Al(CH3CH(CH2)CH3)3 adsorbed on Al-terminated θ-CuAl2(001) precovered with 1.6 hfac per nm², 1.83 nm² cell, hfac: hexafluoroacetylacetonate
functional: optB88-vdW//rev-vdW-DF2
remark: the same calculation in rev-vdW-DF2 missed its lab check on clean surfaces; the surface itself rearranges; it may split as it lands; an adsorbed state may be short-lived; it binds differently on the clean surface
weakening of adsorption relative to the clean surface (positive if weaker): 0.20 eV

Rh(CH₂CHCH₂)₂ on N/Rh(111) at an N precoverage of 3.8 atoms/nm², 1.57 nm² cell
functional: optB88-vdW//rev-vdW-DF2
remark: the same calculation in rev-vdW-DF2 missed its lab check on clean surfaces; the clean surface was searched harder than the layer; the clean surface's cell may differ in width
weakening of adsorption relative to the clean surface (positive if weaker): 0.19 eV